DFT results

At the RPBE level, the Σ55 (9-52)[11-2] symmetric tilt grain boundary in bcc Ta (remark: not checked against measurements; may depend on the cell's size) shows a W$_{sep}$ of 3.68 J/m^2.
At the PBE0-D3(BJ)//ωB97X-D3(BJ) (ωB97X-V for some structures) level, the bimolecular oxidative-addition reaction between Ru(C$_{6}$H$_{6}$)(g) and HI(g) producing RuH(C$_{6}$H$_{6}$)I(g) (remark: the same calculation in ωB97M-V missed its lab check on activation energies) shows an activation enthalpy ΔH‡ at 298 K for the triplet pathway from isolated reactants of -68.7 kJ/mol.
According to B2GP-PLYP-D3(BJ)//ωB97X-D3(BJ), the gas-phase dissociation RhCl(CO) → RhCl + CO (remark: not checked against measurements; a ground state's spin is unsure) has a 0 K bond dissociation energy of 2.02 eV.
At the PBEsol + Boltzmann transport with a constant mean free path level, YNiAl4 in Cmcm (r2SCAN structure, axes a < c < b) (remark: not checked against measurements) shows a transverse Lorentz-force magnetoresistance Δρ/ρ (mean over three axes, B × MFP = 100 T nm) of 2.1 %, a transverse Lorentz-force magnetoresistance Δρ/ρ (mean over three axes, B × MFP = 1000 T nm) of 49 %, a longitudinal Lorentz-force magnetoresistance Δρ/ρ$_{0}$ (three-axis mean, B × mean free path = 100 T nm) of 1.2 % and a longitudinal Lorentz-force magnetoresistance Δρ/ρ$_{0}$ (three-axis mean, B × mean free path = 1000 T nm) of 21 %.
According to RPBE//r2SCAN+rVV10, the reaction Hf* + F* + SiCl4(g) → HfCl* + SiFCl3(g) at a top Hf atom (originally bonded to 5 F and 1 O) on amorphous HfO$_{2}$ surface with an F coverage of 6.7 nm⁻² (1.19 nm² slab cell) (remark: not checked against measurements; one patch of a glass that a learned potential made; the surface is metastable, as it has a lower form) has a reaction energy for uptake of the ligand of 0.01 eV.
At the r2SCAN+rVV10 level, perovskite SrTiO$_{3}$ with 1 Ti replaced by Zr in a supercell of 4 formula units ((001) layer strained to match LaNiO$_{3}$ in plane, space group P4, pseudocubic setting with a ≤ b) (remark: not checked against measurements; for one orientation of the dopants; the cell is polar, so this may be a frozen ferroelectric's response; omits the quantum motion that keeps real SrTiO3 non-polar; includes local shifts around the defects) shows an ionic polarization calculated from formal charges of 15.9 μC cm⁻².
At the dielectric-dependent range-separated hybrid r2SCAN level, Si_P substitutional impurity in free-standing 2D black phosphorus (phosphorene) (remark: such values missed their lab check) shows a (0/-) charge transition level above the VBM of 1.33 eV, a (0/-) charge transition level below the CBM of 0.82 eV and a defect level ε(0/-1) with respect to the vacuum level of -4.43 eV.
At the r2SCAN+rVV10 level, a 2-atom Mo cluster on Si(100)-(2×1), with one H on each dimer atom (lowest form found, including any reaction with the surface) (remark: it reacts with the surface, and a lower structure may well be missing) shows a smallest Mo-Mo separation within the cluster of 2.22 Å, a d$_{min}$ to surface H of 1.70 Å, a cluster net charge from Bader analysis of 1.22 e, a sum of the Hirshfeld spin moments of the cluster atoms of 0.0 μB and an adhesion energy relative to the free cluster frozen in its supported geometry (positive = bound) of 3.91 eV.
At the CCSD(T)//ωB97X-D3(BJ) level, dissociative electron attachment to gas-phase MoCl$_{4}$(NH$_{2}$) yielding MoCl$_{3}$(NH$_{2}$)⁻ + Cl (remark: not checked against measurements; some of this molecule's thresholds have a large triples correction) shows a thermodynamic energy threshold E$_{thr}$ at 0 K of 0.06 eV.
According to dielectric-dependent range-separated hybrid r2SCAN, monolayer puckered GeSe (free-standing) containing Zn_Ge (remark: such values missed their lab check) has a (0/-) charge transition level above the VBM of 2.16 eV, a (0/-) charge transition level below the CBM of 0.49 eV and a defect level ε(0/-1) with respect to the vacuum level of -3.35 eV.
At the r2SCAN+rVV10 level, the surface formed by adsorbing 3.1 HF per nm² on fluorinated rutile SnO$_{2}$(110) with terminal and bridging F coverages of 4.7 and 4.7 nm⁻², respectively (1.29 nm² slab cell) (remark: a rebuilt layer, which a real surface needn't reach; from a provisional projection; sensitive to the slab's thickness) shows an arithmetic mean of the F-Sn ICOHP over added F atoms bonded to 1 Sn of -6.36 eV and an avg. F-Sn bond order from ICOBI, added F on 1 Sn of 0.65.
At the r2SCAN+rVV10//rev-vdW-DF2 level, the surface step SiCl$_{2}$OC(CH$_{3}$)(CHC(CH$_{3}$)(O))* → SiClOC(CH$_{3}$)(CHC(CH$_{3}$)(O))* + Cl* on the Co/Si-terminated CoSi(100) surface (remark: not checked against measurements; the slab's lower magnetic state isn't used) shows a ΔE of reaction with adsorbates at infinite separation of 0.18 eV.